First-principles data

Within HSE12+SOC, Ge3C (space group P-4m2) (remark: doubtful: it includes the strain energy of another functional's geometry) is found to have a ΔH_mix from the Fd-3m end members Ge and C of 573.1 meV/atom.